Task: estimate the r2SCAN ΔSCF on r2SCAN+rVV10 geometries result for a surface Hf atom (bonded to 6 O, and to Br of the adsorbate; 1.9 Å below the adsorbate-free surface's top heavy atom) beside intact adsorbed HBr on hydroxylated monoclinic HfO2 (-111) facet with 2.3 terminal OH and 2.3 μ-OH groups per nm² (θ = 0.76 nm⁻²) (remark: its lab check passed, but had no case like this; its calibration, in a metal, may not carry over; at best metastable, as a reacted form is lower; less sure for a transition metal in a compound).
Answer: Hf 4f7/2 XPS peak position on a binding-energy scale zeroed at the adsorbate-free surface's vacuum level and calibrated with one measured line 21.53 eV